Within GGA-PBEsol, willemite-II Si₃N₄ (uniaxially strained by +2.4% along [001], zero transverse strain) (remark: doubtful: the k-points may have missed a band edge, or a crossing of bands) is found to have a m_e* of 0.68 mₑ. Experimentally, Si3N4 (amorphous) has an electron mass of 0.5 m_e (film, approximate value).

Ru₃PtPdNi in Pmm2 (-1% (001) biaxial strain) was studied in DFT-LDA, where its mean density of states in a window of roughly ±0.2 eV centred on E_F equals 1.458 states/eV per atom.

Within PBE+D3(BJ), ordered GaSe₀.₂₅S₀.₇₅ in P3m1 is found to have a lowest zone-center optical phonon frequency (negative if imaginary) of 20.98 1/cm, an average ε_∞ of 6.846 and an orientationally averaged refractive index in the long-wavelength limit of 2.617.

LaAgO₂ in P6₃/mmc (at 10 GPa) was studied in GGA-PBE, where its average ε_∞ equals 4.955, its orientationally averaged refractive index in the long-wavelength limit equals 2.226 and its refractive index difference n_e − n_o equals -0.084.